{"compound": "O vacancy with added H near the Al2O3/Ga-terminated GaAs(001) interface", "system": "0.1 Å into the amorphous Al2O3 from interface 1, the upper cation-terminated (001) face of GaAs against Al2O3", "method": "r²SCAN", "remark": "one site in one model; includes a wider rearrangement of the stack; a lower structure may be missing; not checked against measurements", "binding energy of H referenced to interstitial H (5.5 Å into the amorphous Al2O3), Fermi energy at the CBM of GaAs, positive = bound [eV]": 0.50}